DFT results

[r2SCAN+rVV10] Ti(OEt)4 adsorbed on α-cristobalite SiO2(101) with 4.9 single silanols per nm², not dissociated, surface concentration 0.61E14 cm-2 (remark: this method missed its lab check; counts from the monomer, though the vapour can be largely dimers): adsorption energy, negative when adsorption is favourable = -1.42 eV
[HSE06-D3//r2SCAN+rVV10] SnCl4 adsorbed on hydroxylated anatase TiO2(001), with 4.7 terminal OH per nm², coverage 0.78 per nm², intact (remark: not checked against measurements; the real surface's reconstruction is left out): adsorption energy, negative when adsorption is favourable = -0.96 eV
[HSE06-D3//r2SCAN+rVV10] EtCpH adsorbed on hydroxylated α-Al2O3(0001), with 15.3 bridging OH per nm², coverage 0.73 per nm², intact (remark: not checked against measurements): adsorption energy, negative when adsorption is favourable = -0.82 eV
[ωB97M-V//r2SCAN+rVV10] Cl2 on am-HfO2 with a surface OH concentration of 6.7×10¹⁴ cm⁻², not dissociated, surface concentration 0.84E14 cm-2 (remark: not checked against measurements; one small patch, and a learned potential made the glass): adsorption energy, negative when adsorption is favourable = -0.39 eV
[ωB97M-V//r2SCAN+rVV10] C2H4 adsorbed on Si(111), with one H on each top Si atom, coverage 0.87 per nm², intact (remark: not checked against measurements; at best metastable, as a reacted form is lower in r2SCAN+rVV10): adsorption energy, negative when adsorption is favourable = -0.17 eV
[HSE06-D3//r2SCAN+rVV10] HfCp2Cl2 adsorbed on β-Si3N4(0001) with 6.0 NH2 and 6.0 NH per nm², coverage 0.67 per nm², intact (remark: not checked against measurements): adsorption energy, negative when adsorption is favourable = -0.88 eV
[rev-vdW-DF2//r2SCAN+rVV10] Mo(NtBu)2(NMe2)2 adsorbed on 4H-SiC(0001), with one OH on each top Si atom, not dissociated, surface concentration 0.56E14 cm-2 (remark: not checked against measurements; an idealized termination): adsorption energy, negative when adsorption is favourable = -0.71 eV
[RPA+rSE@PBEsol//r2SCAN+rVV10] H2O adsorbed on Si0.5Ge0.5(100)-(2×1), with one Cl on each dimer atom, coverage 0.82 per nm², intact (remark: not checked against measurements; one random arrangement of the alloy): adsorption energy, negative when adsorption is favourable = -0.56 eV
[r2SCAN+rVV10] BH3 adsorbed on Ru(0001)-(2×2)-O with 0.25 ML O in hcp hollows, not dissociated, surface concentration 0.99E14 cm-2 (remark: not checked against measurements; counts from the monomer, though the vapour can be largely dimers; at best metastable, as a reacted form is lower in r2SCAN+rVV10): adsorption energy, negative when adsorption is favourable = -2.40 eV
[rev-vdW-DF2] W(NtBu)2(NMe2)2 adsorbed on Mo(110), with half a layer of O in threefold hollows (2×1), not dissociated, surface concentration 0.55E14 cm-2 (remark: not checked against measurements): adsorption energy, negative when adsorption is favourable = -1.94 eV
[r2SCAN+rVV10] PH3 on unpassivated RuAl(110), not dissociated, surface concentration 1.00E14 cm-2 (remark: this method missed its lab check; at best metastable, as a reacted form is lower in r2SCAN+rVV10): adsorption energy, negative when adsorption is favourable = -1.90 eV
[RPBE//rev-vdW-DF2] Al(CH3CH(CH2)CH3)F2 adsorbed on Al/Ni-terminated NiAl(110) (remark: the same calculation in rev-vdW-DF2 missed its lab check): surface binding energy of the adsorbate, E_b (negative if bound) = -0.88 eV, formation energy (reference phases: Al(s), CH4(g), HF(g), H2(g)) = -0.28 eV
[r2SCAN+rVV10] AlMe3 adsorbed on bare Ge(111), with adatoms and rest atoms (2×2), coverage 0.60 per nm², intact (remark: this method missed its lab check; counts from the monomer, though the vapour can be largely dimers; at best metastable, as a reacted form is lower in r2SCAN+rVV10): adsorption energy, negative when adsorption is favourable = -0.96 eV